NaIn2GaCl4 (P2/m) by LDA => direction-averaged hole mass mh (harmonic mean) 0.222 m_e
BeMgGe2As4 (I-4, no. 82) by PBEsol => direction-averaged hole mass mh (harmonic mean) 0.159 m_e, G_VRH 34.60 GPa, polycrystalline Young's modulus (Hill) 88.15 GPa, elastic stiffness c11 95.00 GPa, elastic stiffness c12 48.87 GPa